First-principles data

With r2SCAN meta-GGA, we obtain for germanium disulphide (space group P-4m2) a G of 14 GPa and a Young's modulus of 34 GPa. Experiment gives GeS2 (amorphous) a shear modulus of 8.9 GPa and a Young's modulus of 20 GPa.
With r²SCAN+U, we obtain for ZnCr(BO3)2 (space group R-3) a G of 79 GPa and a Young's modulus of 208 GPa.
Calculations on Hg2TaNbH2S4 (space group P3m1) with r²SCAN+rVV10 yield a G of 25 GPa and a Young's modulus of 64 GPa.
With r2SCAN meta-GGA, we obtain for Li3Pt4Ge (space group Im-3m) a G of 69 GPa and a Young's modulus of 180 GPa.